With r2SCAN's harmonic phonons, we obtain for orthorhombic CuYBaSe3 in Cmcm a band gap shift due to zero-point motion in a fixed cell, with phonons from r2SCAN of -84 meV and a band gap renormalization at 300 K (fixed lattice, r2SCAN phonons) of -137 meV. Calculations on triclinic AlIn2Mg4CuAgLiS10 in P1 with r2SCAN's harmonic phonons yield a band gap shift due to zero-point motion in a fixed cell, with phonons from r2SCAN of -198 meV and a band gap renormalization at 300 K (fixed lattice, r2SCAN phonons) of -340 meV. Calculations on PKU-5 (Al4B6O15) with r2SCAN's harmonic phonons yield a band gap shift due to zero-point motion in a fixed cell, with phonons from r2SCAN of -962 meV and a band gap renormalization at 300 K (fixed lattice, r2SCAN phonons) of -1045 meV.